First-principles data

orthorhombic C4Nd2Ru in Ibam, orthorhombic
functional: r2SCAN
lowest optical vibration at Γ: 77 cm⁻¹
highest vibration at Γ, without the longitudinal shift: 1372 cm⁻¹

K3SbS4 in I-43m
functional: r2SCAN+rVV10
lowest optical vibration at Γ: 70 cm⁻¹
highest vibration at Γ, with the longitudinal shift: 378 cm⁻¹
mean frequency of the polar vibrations: 93 cm⁻¹